First-principles data

We ran DFT (PBEsol) on Co₃Ag₃O₄ in R3̄m (remark: not the ground state) and found that its magnetic moment is 0.6 μB per atom.

We ran DFT-LDA on BaZnOSe in P3m1 (cell parameters taken from BaZnOTe) (remark: without LO-TO splitting) and found that its highest zone-center phonon is 509 cm⁻¹.

When RhCoPd₂As₂ in P4̄m2 is calculated with r²SCAN+rVV10, the formation energy is -0.4 eV per atom.

When LiBaSb in P6₃/mmc is calculated with MN15, the calculated smallest direct gap is 2.344 eV.

When Al2Sn2Si2O11 in P-1 is calculated with optB88-vdW, the electron effective mass is 0.60 electron masses.

When MgSi₂ in R3̄m is calculated with vdW-DF2, the volume is 21 Å³ per atom.

When As2SSe2 in R-3m is calculated with rVV10, the volume is 23 Å³ per atom.

When Co3Ga2B2 in Cmmm (on the lattice of Co3Al2B2) is calculated with DFT (PBEsol) (remark: without LO-TO splitting), the highest zone-center phonon is 906 cm⁻¹.

We ran HSE06 hybrid DFT on LaV₂Si₂C in P4/mmm (cell parameters taken from LaMo₂Si₂C) and found that its density of states within about 0.2 eV of the Fermi level is 0.491 states/eV per atom.

We ran r2SCAN meta-GGA on Li₂TiN₂ in P3̄m1 and found that its lattice constant a is 3.065 Å, its lattice constant c is 5.373 Å, its density is 3.411 g/cm³, its mean distance to the nearest neighbour is 1.991 Å and its mean distance from Ti to its 6 nearest neighbours is 2.104 Å.

We ran rev-vdW-DF2 on GaBP₂ in R3m (uniaxially strained by +3% along [11̄00]) and found that its calculated smallest direct gap is 0.889 eV.

We ran MS-B86bl on Ta2NiAl3 in R-3m and found that its density of states within about 0.2 eV of the Fermi level is 0.506 states/eV per atom.